{"compound": "diamond cubic Si", "space_group": "Fd-3m", "system": "interstitial Re, charge 0, spin 1/2, about D2 symmetry", "method": "HSE06", "remark": "sensitive to the k-mesh", "combined contribution of all rhenium atoms to the net spin magnetisation [electrons]": 0.33, "combined contribution of all silicon atoms to the net spin magnetisation [electrons]": 0.67}